Computed values

- gaseous NbF5(NH3), name: amminepentafluoroniobium: binary-encounter-Bethe (BEB) theory on Hartree-Fock orbitals with an ωB97M-V threshold (remark: not checked against measurements; Hartree-Fock's electronic state may differ from DFT's) total electron-impact ionization cross section at 200 eV 9.57 Å², total electron-impact ionization cross section at 500 eV 6.39 Å², total electron-impact ionization cross section at 1000 eV 4.08 Å²
- gas-phase dissociation C2H3F → CHF=CH + H, parent molecule: fluoroethylene: ωB97M-V//ωB97X-D3(BJ) (remark: not checked against measurements) bond dissociation energy at 0 K 4.91 eV
- reaction Ru(EtCp)* → Ru(cyclo[C(CH2CH3)CCHCHCH])* + H* on Ru(10-15): harmonic transition-state theory on rev-vdW-DF2 (remark: this method missed its lab check on barriers; the barrier may be far too high, as the path may not begin at the reactant's lowest pose) log10 of the forward rate constant in s⁻¹ (200 °C) 3.3, log10 of the forward rate constant in s⁻¹ (300 °C) 5.1, log10 of the forward rate constant in s⁻¹ (400 °C) 6.4, log10 of the backward rate constant in s⁻¹ (300 °C, per site at unit coverages) 4.8
- amorphous SiO2 with a surface F density of 4.1 nm⁻², HfCl4 adsorbed, 1.45 nm² periodic slab, gas held at 10 Pa: transition-state theory on optB88-vdW//r2SCAN+rVV10 (remark: not checked against measurements; one patch of a glass that a learned potential made; the slab has a lower form) log10 of the equilibrium fractional coverage by the intact molecule, ignoring reactions (250 °C) -6.5